Q: What does r²SCAN+rVV10 give for monoclinic ZrS₃(001) on top of rhombohedral NaErS₂(10-14)?
A: The work of separation is 0.33 J/m², the shortest distance across is 3.20 Å and the interface dipole is -0.16 eV.

Task: estimate the r²SCAN result for Ti₅Si₃(10-11)/Si(001) interface with Bi substituted for Si (impurity sheet density 0.56×10¹⁴ cm⁻²) (remark: another sort of site lies lower; the contact is strongly strained; an idealized interface; this method failed its lab check).
Answer: segregation energy (from the interior of Si) -0.69 eV and segregation energy (from the interior of Ti5Si3) -1.24 eV

Q: What does r²SCAN+rVV10 with HSE06 band edges give for CrSi2-type TaGe₂(0001) on top of rhombohedral MgB₉N(0001) (remark: this method failed a lab check: a barrier's change between two metals on one substrate)?
A: The electron barrier is 1.14 eV and the hole barrier is 1.21 eV.

Task: estimate the HSE06 with spin–orbit coupling result for GaAs0.1875Sb0.8125/In0.8125Al0.1875As0.875Sb0.125 on AlAs0.375Sb0.625(001).
Answer: electron barrier from the first layer into the second -0.546 eV, hole barrier from the first layer into the second 0.492 eV, calculated first layer's gap 0.578 eV and calculated second layer's gap 0.524 eV

Q: What does r²SCAN+rVV10 with HSE06 band edges give for cubic ScPt₃(111) on top of tetragonal MnF₂(101) (remark: this method failed a lab check: a barrier's change between two metals on one substrate)?
A: The electron barrier is 2.82 eV and the hole barrier is 2.00 eV.

Q: What does r²SCAN+rVV10 with HSE06 band edges give for the rhombohedral RbNdSe₂(10-14)/tetragonal PbTiO₃(100) heterointerface (remark: 4f levels left out)?
A: The valence offset (film less substrate) is 1.50 eV and the conduction offset (film less substrate) is 1.15 eV.

Task: estimate the r²SCAN+rVV10 with HSE06 band edges result for cubic Laves phase YNi₂(100) on top of tetragonal Sr₃SiO₅(100) (remark: this method failed a lab check: a barrier's change between two metals on one substrate).
Answer: electron barrier 1.41 eV and hole barrier 4.20 eV

Q: What does r²SCAN+rVV10 give for cubic Ge(110) on top of orthorhombic GdScO₃(001)?
A: The work of separation is 1.54 J/m² and the shortest distance across is 1.93 Å.

Q: What does HSE06 with spin–orbit coupling give for the junction between Hg₀.₆₈₇₅Cd₀.₃₁₂₅S₀.₈₁₂₅Se₀.₁₈₇₅ and ZnSTe (62.5% Te) (substrate: CdS(001))?
A: The electron barrier from the first layer into the second is 1.715 eV, the hole barrier from the first layer into the second is -0.542 eV, the calculated first layer's gap is 0.697 eV and the calculated second layer's gap is 1.870 eV.

Q: What does r²SCAN+rVV10 give for Al3Sc(111) on Ta2C(0001) (anti-CdI2 structure)?
A: The work of separation is 3.93 J/m², the work of adhesion (at most twice the metal's surface energy) is 3.00 J/m², the contact angle is 0 degrees and the spacing is 2.35 Å.

Task: estimate the r²SCAN result for a TaIr contact to BeTe(110).
Answer: interface energy 1.51 J/m²

Q: What does r²SCAN give for crystalline WAlN2 on amorphous HfO2 with 4.5 O/nm² between them (remark: a learned potential made the glass; this method failed its lab check)?
A: The effective work function is 4.301 eV.

Q: What does r²SCAN give for a Pt₃Si contact to AlGaN₂(0001)?
A: The interface energy is 1.14 J/m².

Q: What does r²SCAN+rVV10 with HSE06 band edges give for cubic Ir(110) on top of orthorhombic P(010) (remark: this method failed a lab check: a barrier's change between two metals on one substrate)?
A: The electron barrier is 0.13 eV and the hole barrier is 0.27 eV.

Q: What does r²SCAN+rVV10 give for fcc Co(110) on top of half-Heusler YNiSb(110) (remark: this method failed a lab check: work of separation)?
A: The work of separation is 2.82 J/m².

Task: estimate the r²SCAN+rVV10 with HSE06 band edges result for tetragonal Ti₅Te₄(110) on top of rhombohedral AlF₃(11-20) (remark: this method failed a lab check: a barrier's change between two metals on one substrate).
Answer: electron barrier 0.86 eV and hole barrier 9.88 eV

Task: estimate the r²SCAN+rVV10 result for tetragonal Pt₂Si(112) on top of rhombohedral B(11-20).
Answer: shortest distance across 2.01 Å and interface dipole 1.04 eV

Task: estimate the r²SCAN+rVV10 with HSE06 band edges result for the orthorhombic perovskite YScO₃(001)/orthorhombic Sb₂Se₃(100) heterointerface.
Answer: valence offset (film less substrate) -1.62 eV and conduction offset (film less substrate) 3.34 eV

Q: What does r²SCAN give for BaGe6 on ZnO(000-1)?
A: The interface energy is -0.99 J/m².

Task: estimate the r²SCAN result for a-HfO₂ covered by NiOs (remark: a learned potential made the glass).
Answer: work function of the parted electrode 4.479 eV and unrelaxed work of separation 2.087 J/m²

Q: What does r²SCAN with HSE06 band edges give for Ta5Si3 on SiGe(001)?
A: The electron barrier is 0.68 eV and the hole barrier is 0.36 eV.

Task: estimate the r²SCAN result for Ga substituting for Si at the CoSi₂(110)/Si(110) interface (impurity sheet density 1.59×10¹⁴ cm⁻²) (remark: the contact is strongly strained; an idealized interface; this method failed its lab check).
Answer: energy relative to the main interface site (in place of Co, in the interior of CoSi2) 0.71 eV

Task: estimate the r²SCAN result for WRh3 on 6H-SiC(000-1).
Answer: interface energy 0.28 J/m²

Q: What does r²SCAN+rVV10 with HSE06 band edges give for trigonal V₆C₅(0001) on top of rhombohedral MnTiO₃(0001) (remark: this method failed a lab check: a barrier's change between two metals on one substrate)?
A: The electron barrier is 2.32 eV and the hole barrier is 1.03 eV.

Q: What does r²SCAN+rVV10 with HSE06 band edges give for the monoclinic B₄C(010)/SiO₂(110) (I-42d) heterointerface?
A: The valence offset (film less substrate) is 3.37 eV and the conduction offset (film less substrate) is -0.68 eV.

Task: estimate the r²SCAN+rVV10 result for NaCl-type ThP(100) on top of tetragonal ScPO₄(110) (remark: this method failed a lab check: work of separation).
Answer: work of separation 0.71 J/m²

Q: What does r²SCAN+rVV10 give for Im-3m V(110) on Pnma TiSi(110)?
A: The work of separation is 4.22 J/m², the shortest distance across is 2.39 Å and the contact potential is 0.89 eV.

Task: estimate the r²SCAN+rVV10 with HSE06 band edges result for Fdd2 Y3Ge5(011) on Cm InGa3N4(010) [wurtzite (11-20)] (remark: this method failed a lab check: a barrier's change between two metals on one substrate).
Answer: electron barrier 0.31 eV and hole barrier 1.88 eV

Task: estimate the HSE result for La dopant on the interfacial Ti site of the TiSi(111)/Si(001) contact (impurity sheet density 1.12×10¹⁴ cm⁻²) (remark: an idealized interface; the same calculation in r2SCAN failed its lab check).
Answer: electron barrier 0.52 eV and hole barrier 0.63 eV

Q: What does r²SCAN+rVV10 give for Cmcm ScGe(010) on Fm-3m Al(110)?
A: The work of separation is 2.02 J/m², the shortest distance across is 2.55 Å and the contact potential is -1.38 eV.

Q: What does a dielectric-dependent hybrid with spin–orbit coupling give for the junction between BaZr₀.₇₅Sn₀.₂₅O₃ and BaSn₀.₅Ti₀.₅O₃ (substrate: BaSn₀.₅Ti₀.₅O₃(001)) (remark: this method failed a lab check: barrier for electrons)?
A: The electron barrier from the first layer into the second is -0.803 eV.

Task: estimate the r²SCAN with HSE06 band edges result for an In contact to CdZnTe₂(001) (remark: this method failed a lab check: a barrier's change between two contacts on one III–V crystal; this method failed a lab check: a barrier's change between two nitrides or other such compounds on Si or Ge).
Answer: electron barrier 0.53 eV and hole barrier 0.95 eV